| Crystal | Symmetry | Case | Method | Remark | Result |
|---|---|---|---|---|---|
| InAl4N5 | I-4 | Ge substituting for N (next to 3 Al and 1 In), 1 in 20 | PBE0-1/3 | - | calculated ε(lowest unoccupied) − ε(highest occupied) 2.290 eV; total spin moment per cell 1 μ_B; max. atomic spin moment ms 0.240 μ_B |
| HfTiPtS6 | P3m1 | neutral Pt interstitial, 36-atom cell | DFT-LDA | - | calculated ε(lowest unoccupied) − ε(highest occupied) 0.000 eV |
| NbAs2 (niobium diarsenide) | C2/m, no. 12 | - | optB88-vdW | - | calculated ε(lowest unoccupied) − ε(highest occupied) 0.000 eV |
| SiGe | R3, no. 146 | Sb incorporated on the Ge sublattice (SbGe) (next to 2 Ge and 2 Si), on 1 of 16 sublattice sites | HSE06 hybrid DFT | - | calculated ε(lowest unoccupied) − ε(highest occupied) 0.000 eV |
| Hf2ZrSnSe8 | P3m1 | Sb substituting for Se (site 2 of 8), 1 in 24 | rVV10 | - | calculated ε(lowest unoccupied) − ε(highest occupied) 0.000 eV |
| SnGe5Te6 | Pm, no. 6 | neutral interstitial Te (Te_i), 24-atom simulation cell | DFT (PBEsol) | - | calculated ε(lowest unoccupied) − ε(highest occupied) 0.000 eV |
| Fr3Cu3As2 | R-3m, no. 166 | C incorporated on the As sublattice (CAs), on 1 of 8 sublattice sites | DFT (PBEsol) | - | calculated ε(lowest unoccupied) − ε(highest occupied) 0.174 eV |
| Cd2HgTe3 | P3m1, no. 156 | neutral Hg monovacancy (VHg) (site 1 of 2), 36-atom simulation cell | vdW-DF3-opt2 | - | calculated ε(lowest unoccupied) − ε(highest occupied) 0.000 eV |
| GaTaO4 (gallium orthotantalate) | Cmmm, no. 65 | N incorporated on the O sublattice (NO) (next to 1 Ga and 2 Ta), on 1 of 16 sublattice sites | DFT (PBEsol) | - | calculated ε(lowest unoccupied) − ε(highest occupied) 0.371 eV |
| Ge8SSe2Te5 | P1, no. 1 | neutral Te monovacancy (VTe) (site 3 of 5), 48-atom simulation cell | r2SCAN meta-GGA | - | calculated ε(lowest unoccupied) − ε(highest occupied) 0.171 eV |
| SiO2 (silicon(IV) oxide) | Pnnm, no. 58 | N incorporated on the O sublattice (NO) (site 1 of 3), dopant: N, 3.12% | DD-RSH-CAM | - | calculated ε(lowest unoccupied) − ε(highest occupied) 7.301 eV; total spin moment per cell 1 μ_B; max. atomic spin moment ms 0.641 μ_B |
| K2Pb2AsSb | P3m1, no. 156 | neutral interstitial Sb (Sb_i), 24-atom simulation cell | HSE06 hybrid DFT | - | calculated ε(lowest unoccupied) − ε(highest occupied) 0.000 eV |
| NiB4O7 | Cmcm | Al substituting for B (site 2 of 2), 1 in 16 | HSE06 hybrid DFT | - | calculated ε(lowest unoccupied) − ε(highest occupied) 4.707 eV; total spin moment per cell 8 μ_B; max. atomic spin moment ms 1.754 μ_B |
| Sn3Si5C2Ge6 | P1, no. 1 | In incorporated on the Sn sublattice (InSn) (next to 1 C), on 1 of 6 sublattice sites | HSE06 hybrid DFT | - | calculated ε(lowest unoccupied) − ε(highest occupied) 0.000 eV |
| Ga8P3As5 | P2, no. 3 | neutral interstitial As (As_i), 32-atom simulation cell | HISS | - | calculated ε(lowest unoccupied) − ε(highest occupied) 0.713 eV; total spin moment per cell 1 μ_B; max. atomic spin moment ms 0.180 μ_B |
| HfTe5 | Cmcm | W substituting for Hf, 1 in 6 | HSE06 hybrid DFT | doubtful: the moment doesn't fit the electron count, so bands are partly filled on this k-mesh | calculated ε(lowest unoccupied) − ε(highest occupied) 0.000 eV; total spin moment per cell 1.25 μ_B; max. atomic spin moment ms 0.870 μ_B |
| SnSi2Ge3 | Pmm2, no. 25 | - | OFR2 | - | calculated ε(lowest unoccupied) − ε(highest occupied) 0.000 eV |
| Hf3Sn2S7Se3 | P3m1 | Te substituting for Se (site 1 of 3), 1 in 9 | rVV10 | - | calculated ε(lowest unoccupied) − ε(highest occupied) 0.095 eV |
| Ca2ZnO3 | Cmc21, no. 36 | P incorporated on the O sublattice (PO) (4-fold site), on 1 of 24 sublattice sites | DD-PBE0 | - | calculated ε(lowest unoccupied) − ε(highest occupied) 2.314 eV; total spin moment per cell 1 μ_B; max. atomic spin moment ms 0.310 μ_B |
| In5GaP2As4 | P3m1, no. 156 | Si incorporated on the Ga sublattice (SiGa), on 1 of 4 sublattice sites | HSE06 hybrid DFT | - | calculated ε(lowest unoccupied) − ε(highest occupied) 0.000 eV |
| In5GaNAs5 | P1, no. 1 | - | r²SCAN+rVV10 | - | calculated ε(lowest unoccupied) − ε(highest occupied) 0.000 eV |
| Ga7P3As3Sb | Imm2 | Si substituting for Ga (site 7 of 7), 1 in 14 | DFT (PBEsol) | - | calculated ε(lowest unoccupied) − ε(highest occupied) 0.000 eV |
| HgZnTe2 | Pna21, no. 33 | - | DFT-LDA | - | calculated ε(lowest unoccupied) − ε(highest occupied) 0.177 eV |
| Ba3ZrFe2O9 | P-3m1, no. 164 | - | r2SCAN meta-GGA | - | calculated ε(lowest unoccupied) − ε(highest occupied) 0.000 eV |